surface obtained from hydroxylated MgO(111) (13.1 bridging OH per nm²) by 6.6 OH-to-F substitutions per nm², 0.92 nm^2 surface supercell
functional: r²SCAN+rVV10
remark: from a provisional projection
mean ICOHP of the intact back bonds to O before the modification (surface Mg bonded to 1 F of the added atoms): -1.42 eV
mean ICOHP of the intact back bonds to O after the modification (surface Mg bonded to 1 F of the added atoms): -1.41 eV

HCl-exposed hydroxylated m-ZrO<sub>2</sub>(001) (starting surface 7.5 bridging OH/nm², HCl uptake 3.7 per nm²), 1.07 nm^2 surface supercell
functional: r²SCAN+rVV10
remark: from a provisional projection
mean ICOHP of the intact back bonds to O before the modification (surface Zr bonded to 1 Cl of the added atoms): -4.60 eV
mean ICOHP of the intact back bonds to O after the modification (surface Zr bonded to 1 Cl of the added atoms): -4.10 eV

α-quartz SiO2(10-10) with 7.6 vicinal silanols per nm², after replacing 7.6 OH per nm² by Cl, 1.31 nm² cell
functional: r²SCAN+rVV10
remark: from a provisional projection
mean ICOHP of the intact back bonds to O before the modification (surface Si bonded to 1 Cl of the added atoms): -9.04 eV
mean ICOHP of the intact back bonds to O after the modification (surface Si bonded to 1 Cl of the added atoms): -8.82 eV

initially bare anatase TiO2(001), after replacing 3.1 O per nm² by 2 Br each, 1.28 nm² cell
functional: r²SCAN+rVV10
remark: a rebuilt layer, which a real surface needn't reach; from a provisional projection; the starting surface has a lower form
mean ICOHP of the intact back bonds to O before the modification (lifted surface Ti bonded to 3 Br of the added atoms): -4.18 eV
mean ICOHP of the intact back bonds to O after the modification (lifted surface Ti bonded to 3 Br of the added atoms): -5.09 eV

initially bare tetragonal SrTiO3(001), SrO-ended, after replacing 5.0 O per nm² by S, 1.21 nm^2 surface supercell
functional: r²SCAN+rVV10
remark: from a provisional projection
mean ICOHP of the intact back bonds to O before the modification (surface Sr bonded to 3 S of the added atoms): -0.60 eV
mean ICOHP of the intact back bonds to O after the modification (surface Sr bonded to 3 S of the added atoms): -0.50 eV

initially bare (110) surface of rutile SnO<sub>2</sub> after exchanging 4.7 oxygen atoms per square nanometer for 2 bromine atoms apiece, 1.29 nm^2 surface supercell
functional: r²SCAN+rVV10
remark: from a provisional projection; sensitive to the slab's thickness
mean ICOHP of the intact back bonds to O before the modification (surface Sn bonded to 1 Br of the added atoms): -5.00 eV
mean ICOHP of the intact back bonds to O after the modification (surface Sn bonded to 1 Br of the added atoms): -4.42 eV